With HSE, we obtain for the (010) surface of HfTa2MoC4 in C2/m (7.9 Å film) a density of states within about 0.2 eV of the Fermi level of 0.314 states/eV per atom.